DFT results

We ran r2SCAN+rVV10 on a slab model of the orthorhombic Pca21 HfO2 (001) surface (free-standing, 6 cation layers) (polar axis c, bare, faces named by its polarization as cut) (remark: not checked against measurements; the film left that phase as it relaxed, and what it became depends on the search) and found that its average bond length in cation layer 1 from the positive polar surface is 2.053 angstrom, its average bond length in cation layer 2 from the positive polar surface is 2.113 angstrom, its average bond length in cation layer 3 from the positive polar surface is 2.119 angstrom, its average bond length in cation layer 4 from the positive polar surface is 2.119 angstrom, its average bond length in cation layer 5 from the positive polar surface is 2.113 angstrom and its average bond length in cation layer 6 from the positive polar surface is 2.053 angstrom.
When the reaction SnH2* → SnH* + H* (decomposition of an adsorbed fragment; the group's H moves to a surface Si atom that is two bonds from its site) bridging the two atoms of one dimer (Si and Si) on otherwise uncovered silicon (001) surface with 2×1 periodicity (2.36 nm² cell) is calculated with r2SCAN+rVV10 (remark: this method missed its lab check on barriers; the path was followed in a higher electronic state), the energy barrier is 0.52 eV and the backward reaction barrier is 1.21 eV.
When the reaction O-H* + HfCp2Me2 → O-Hf(C5H5)2Me* + CH4 (HfCp2Me2 = bis(cyclopentadienyl)dimethylhafnium) at a full inhibitor layer of bis(dimethylamino)dimethylsilane (bound by SiMe2(NMe2)2 + H* → SiC4H12N* + C2H7N; 2.1 per nm²) on amorphous SiO2 with 4.1 OH per nm² (1.45 nm² cell) is calculated with r2SCAN+rVV10 (remark: one patch of a glass that a learned potential made; the slab has a lower form), the reacting H-C distance at the transition state is 1.46 angstrom, the reacting Hf-O distance at the transition state is 2.59 angstrom, the reacting O-H distance at the transition state is 1.13 angstrom and the reacting Hf-C distance at the transition state is 2.49 angstrom.
When the gas-phase reaction Pd(triaz)2 → Pd(triaz) + triaz (triaz: 1,3-diisopropyltriazenido) is calculated with ωB97M-V//PBE0-D3(BJ) (remark: not checked against measurements), the DH_298 (bond dissociation enthalpy) is 312.7 kJ mol⁻¹, the reaction free energy at 298 K and 1 bar is 240 kJ mol⁻¹, the reaction free energy at 500 K and 1 bar is 190 kJ mol⁻¹ and the reaction free energy at 700 K and 1 bar is 140 kJ mol⁻¹.
When vacancy-assisted Sn migration in Ti5Si3 (pentatitanium trisilicide) (space group #193) (on Ti's site, paired with a vacancy of Ti) is calculated with r2SCAN (remark: this method missed its lab check; an upper bound), the E_a for diffusion at constant c_v is 2.27 eV.
When interstitial Ge in zinc-blende SiGe (space group F-43m) (an ordered alloy, charge +1, spin 1/2, about Cs symmetry, nucleus: Ge with 4 Ge at 2.44 to 2.60 Å and 1 Si at 2.47 Å, part of the defect, 2.47 Å from the atom with the most spin) is calculated with HSE06 (remark: this charge is never the stable one), the Voronoi atomic spin population ρ is 0.042 electrons, the PAW-sphere s spin population of the atom is 0.009 electrons, the local p-channel spin population (PAW-sphere projection) is 0.014 electrons and the d-orbital spin population in the atom's PAW sphere is 0.002 electrons.
We ran r2SCAN+rVV10 on orthorhombic Pca21 HfO2 in which Al atoms clustered next to one another take 12.5% of the metal sites and 3.12% of the O atoms are removed to balance the charge (stress-free, Hf28Al4O62 cell, uniform polarization reversal with the polar and spacer layers swapping roles) and found that its transition-state cell volume normalised by the number of cation sites is 33.00 Å3 and its calculated energy gap (at the transition state) is 4.24 eV.
We ran ωB97M-V/SMD//B3LYP-D4 with no outer waters on [Hf(C2O4)(OH)2(H2O)3] (solvent: water) (pentagonal bipyramidal, singlet, ligand bound by 2 carboxyl O; ligand, in any protonation state: oxalate) and found that its Hf IAO atomic charge is 1.74 e, its intrinsic atomic orbital charge on the oxalate ligand is -1.39 e, its IAO charge per coordinated H2O (avg.) is 0.20 e, its mean q_IAO per OH ligand is -0.47 e and its IAO charge on the most positive H is 0.445 e.
We ran PBE0-D3(BJ)//ωB97X-D3(BJ) on the gas-phase dissociative ionization e⁻ + ZrCl3(OCH2CF3) → ZrCl3⁺ + OCH2CF3 + 2 e⁻ (remark: not checked against measurements) and found that its thermochemical onset at 0 K is 12.64 eV.
We ran r2SCAN with HSE06 band edges on a Si atom occupying a S lattice site (SiS) in zinc-blende cadmium sulfide (space group #216) (in the growth that favours it most, with chemical potentials relative to the elements of 0 eV for Si and -1.61 eV for S) (remark: not checked against measurements) and found that its charge-state +3 formation energy (E_F at the VB maximum) is 0.03 eV, its charge-state +2 formation energy (E_F at the VB maximum) is 0.47 eV, its charge-state +1 formation energy (E_F at the VB maximum) is 1.71 eV, its charge-state 0 formation energy (E_F at the VB maximum) is 2.84 eV, its charge-state -1 formation energy (E_F at the VB maximum) is 4.40 eV and its charge-state -2 formation energy (E_F at the VB maximum) is 6.82 eV.
When Si2H6* decomposition to SiH3SiH2* and H* on the (111) face of iridium carrying 3.1 acetylacetonate groups per square nanometer (1.61 nm² cell, acac: acetylacetonate) is calculated with harmonic transition-state theory on r2SCAN+rVV10//rev-vdW-DF2 (remark: the same calculation in rev-vdW-DF2 missed its lab check on clean surfaces' barriers; the layer has a lower arrangement that the search missed; the barrier may be too high, as the path starts above the reactants' lowest state; the layer rearranges into a higher form than its reference, and a lower one may exist; the search may have missed a lower arrangement of the layer; the saddle is mainly another motion than the bond's breaking), the base-10 logarithm of the reaction probability per incident gas molecule at 300 °C, if not blocked by the layer is -4.6.
When RuO4 adsorbed on a full inhibitor layer of 1-hexyne (bound by BuCCH → C6H9* + ½ H2; 6.1 per nm²), less one molecule per cell, on Cu(111) (clean surface) (1.48 nm² cell) is calculated with optB88-vdW//r2SCAN+rVV10 (remark: not checked against measurements; the inhibitors move aside, over an unknown barrier), the molecular adsorption energy, E(surface + molecule) − E(surface) − E(molecule) is -2.88 eV.
When an O atom (bonded to 1 In and 2 Zn; 1.86 Å from the defect) at interstitial H (charge -1; as a hydroxyl; nearest metals Zn at 2.4 Å, Zn at 2.4 Å, Zn at 2.6 Å, In at 2.6 Å and In at 2.7 Å) in a-InGaZnO (In:Ga:Zn = 3:1:2) is calculated with r2SCAN (remark: such values missed their lab check; a learned potential made the glass; it may ionize in a larger cell; metals trap two of the electrons, and in HSE06 such forms are almost never as stable as charge +1), the C_Q (e²qQ/h) of ¹⁷O is 4.32 MHz and the asymmetry parameter of the nuclear quadrupole interaction is 0.55.
When vacancy-compensated La-doped Pca2₁ Hf0.5Zr0.5O2, La on 12.5% of cation sites and vacancies on 3.12% of O sites ((001) film at 0% biaxial strain, one quasi-random Hf14Zr14La4O62 cell) is calculated with r2SCAN+rVV10, the density is 7.923 g/cm³ and the effective polar-mode frequency is 269 cm^-1.
We ran r2SCAN on the asymmetric 46.4° grain boundary (12 -11 5)/(16 -3 -5) (Σ29) in L12 Al3Sc and found that its distance from the center of the largest interstitial hole to the nearest nucleus is 2.42 angstrom.
When gaseous S(OMe)2 (name: dimethoxosulfur) is calculated with r2SCAN-D4//ωB97X-D3(BJ) (remark: not checked against measurements), the vertical IP is 8.49 eV, the adiabatic ionization potential is 7.94 eV, the EA_adiab is 0.39 eV and the anion VDE is 2.30 eV.
When a Zn atom (bonded to 5 O; to 4 O without the defect; 2.99 Å from the defect) at an O vacancy (charge +2; the missing O was bonded to 1 In, 1 Ga and 1 Zn; nearest metals Zn at 2.4 Å, In at 2.5 Å, Ga at 2.7 Å, Zn at 3.0 Å and In at 3.2 Å) in low-density a-InGaZnO4 (ρ = 5.53 g/cm³) is calculated with r2SCAN (remark: such values missed their lab check; a learned potential made the glass), the C_Q(⁶⁷Zn) is -20.7 MHz and the asymmetry parameter of the nuclear quadrupole interaction is 0.84.
We ran HSE06 on wurtzite AlN with substitutional Be (8.33% of cations) and substitutional O (8.33% of anions) (stress-free, one quasi-random Al44Be4N44O4 cell, single domain) (remark: not checked against measurements) and found that its elastic constant C11 is 367 GPa, its elastic constant C12 is 121 GPa, its elastic constant C13 is 101 GPa, its elastic constant C33 is 370 GPa and its elastic constant C44 is 118 GPa.
When the Σ41 (338)[1-10] symmetric tilt grain boundary in bcc Mo is calculated with RPBE (remark: the same calculation in r2SCAN missed its lab check), the grain boundary formation energy is 1.685 J/m2.
When the reaction CHNH* → HCN* + H* on Ru(10-11) is calculated with harmonic transition-state theory on optB88-vdW//rev-vdW-DF2 (remark: the same calculation in rev-vdW-DF2 missed its lab check on barriers), the log₁₀ of the forward rate constant k_f (s⁻¹) at 200 °C is 2.5, the log₁₀ of the forward rate constant k_f (s⁻¹) at 300 °C is 4.4, the log₁₀ of the forward rate constant k_f (s⁻¹) at 400 °C is 5.8 and the log10 of the backward rate constant in site⁻¹ s⁻¹ at 300 °C and unit coverages is 3.2.
We ran r2SCAN on a native O interstitial (O_i) in corundum (alumina) (net spin 0 μB at charge 0 and 1 μB at charge -1) (remark: one charge is never the lowest (negative U); such barriers missed their lab check, and real ones can be far lower) and found that its E_b,p (classical, CC diagram, q = -1 before capture) is 0.24 eV.
We ran B3LYP-D4/C-PCM on the first intermediate in the aqueous cleavage of the Si-Si bond of Si(SiH3)(CH3)(OH)-SiH3 (a cluster model of silicon with carbon) by HF2⁻ (3 further explicit waters, etchant at 1 mol/L, associative path; at this point: adduct) and found that its Si(central)–Si(leaving) bond length is 2.354 angstrom, its d(Si–F) of the new bond is 1.812 angstrom and its angle subtended at the central atom by the added group and the leaving group is 86 degrees.
When monoclinic (P21/c) HfO2 with Lu on 6.25% of the cation sites and Nb on 6.25% of the cation sites (stress-free, one quasi-random Hf28Lu2Nb2O64 cell) is calculated with PBEsol, the mean static dielectric constant at fixed strain is 19.1, the minimum principal static dielectric constant (clamped, constant strain) is 15.5, the intermediate principal clamped static permittivity ε^S is 19.9 and the largest eigenvalue of the static dielectric tensor at fixed strain is 22.0.
When gaseous BF2I (name: difluoroiodoborane) is calculated with ωB97M-V//ωB97X-D3(BJ), the cation relaxation energy (E_relaxed − E_neutral geometry) is -0.22 eV.
When a free-standing (100) film of 8 cation layers cut from body-centred tetragonal (P42/mnm) GaN (indexed on a 5.5 × 5.5 × 3.2 Å cell, bare) is calculated with r2SCAN+rVV10 (remark: not checked against measurements; the k-mesh can miss a band edge), the electron affinity from the bulk CBM, averaged over both surfaces is 3.67 eV.
We ran RPBE on a native Ni interstitial (Ni_i) in Ni2Al3 (space group #164) (remark: not checked against measurements) and found that its effective defect formation energy in the stoichiometric compound at 300 °C is 0.52 eV.
We ran r2SCAN on ZrO2:(Y,Ta) in the polar Pca2₁ phase, on 6.25% and 6.25% of cation sites respectively (stress-free, one quasi-random Zr28Y2Ta2O64 cell) (remark: not checked against measurements) and found that its calculated energy gap (counting any defect levels) is 4.16 eV.
We ran r2SCAN on a Ga atom (bonded to 5 O at 1.82 to 2.16 Å) in amorphous Ga-Zn oxide (Ga:Zn = 2:1) (defect-free, quenched sample 1) (remark: such values missed their lab check; a learned potential made the glass; the sign means little, as η is near 1) and found that its ⁷¹Ga quadrupolar coupling constant C_Q is -21.3 MHz and its asymmetry parameter of the nuclear quadrupole interaction is 0.94.
When the H2O2-induced oxidation in water of the Ge–Si linkage in a GeH(GeH3)2–SiH3 cluster representing SiGe (3 further explicit waters, etchant at 1 mol/L, multistep oxidation) is calculated with r2SCAN-D4/SMD//B3LYP-D4 (remark: this method missed its lab check), the Gibbs free energy of association of the separated reactants into the reactant complex at 25 °C is 28.8 kJ mol⁻¹, the ΔG‡(TS1) relative to separated reactants (Si–O formation + 2 H transfers, 25 °C) is 86.5 kJ mol⁻¹, the Gibbs free energy of the intermediate (bond intact) relative to the separated reactants at 25 °C is 82.1 kJ mol⁻¹, the Gibbs energy of the second transition state relative to the separated reactants (Ge-O forms, Ge-Si breaks, O-O breaks and 2 H transfers, 25 °C) is 86.7 kJ/mol and the free energy of the product complex with respect to the isolated reactants at 25 °C is -384.7 kJ mol⁻¹.
When the gas-phase dissociation SnMe2F → SnMeF + CH3 is calculated with PBE0-D3(BJ)//ωB97X-D3(BJ) (remark: not checked against measurements), the 0 K bond dissociation energy is 1.35 eV.
When SiCl2 on the Si-terminated (111) surface of C54-phase TiSi2 is calculated with optB88-vdW//rev-vdW-DF2 (remark: the same calculation in rev-vdW-DF2 missed its lab check), the energy of adsorption (negative = exothermic) is -1.91 eV and the energy of formation from HCl(g), SiH4(g) and H2(g) is -2.16 eV.
When interstitial N in bixbyite In2O3 (space group Ia-3) (charge +2, C1 symmetry, local vibrational mode: the 2nd highest of 3, an asymmetric O-N-O stretch) is calculated with r2SCAN (remark: its lab check passed, but had no case like this), the Δω_harm (¹⁴N → ¹⁵N at the defect N) is -20.0 cm^-1.